| Crystal | Symmetry | System | Method | Separation of the lithium–oxygen neighbours most extended by the load when biaxially strained by 0% [angstrom] | Separation of the lithium–oxygen neighbours most extended by the load when biaxially strained by 0.8% [angstrom] | Separation of the lithium–oxygen neighbours most extended by the load when biaxially strained by 2% [angstrom] | Separation of the lithium–oxygen neighbours most extended by the load when biaxially strained by 4% [angstrom] |
|---|---|---|---|---|---|---|---|
| lithium niobate (LiNbO₃) | R3c | structure type LiNbO₃, equal biaxial tensile strain parallel to (0001), stress-free along the normal | r²SCAN | 2.049 | 2.074 | 2.116 | 2.197 |